| Crystal | Space group | Theory | Result |
|---|---|---|---|
| Rh2Ni6Cr3 | P-1, no. 2 | r2SCAN meta-GGA | nearest-neighbour Cr–Ni distance 2.47 Å; shortest Ni–Ni distance 2.50 Å; nearest-neighbour Ni–Rh distance 2.51 Å |
| Ga2Co3Y | Cmmm, no. 65 | r2SCAN meta-GGA | plasma frequency 1.81 eV; root mean square (RMS) electron velocity on the Fermi surface 2.34 ×10⁵ m/s; interconnect figure of merit ρλ 38.2 ×10⁻¹⁶ Ω m²; min. plasma freq. 1.56 eV; largest principal plasma frequency 1.99 eV; ρλ product along the best axis 33.5 ×10⁻¹⁶ Ω m² |
| C15H20N2O3 | Cc, no. 9 | r2SCAN+rVV10 | 2p orbital population per N atom (occupied states) 3.2; occupied N 2p band centre relative to the VBM -5.44 eV |
| NaMn2MoF8 | Cmmm | r2SCAN+U | nearest-neighbour Mo–F distance 2.06 Å; nearest-neighbour Mn–F distance 2.08 Å; nearest-neighbour Na–F distance 2.18 Å |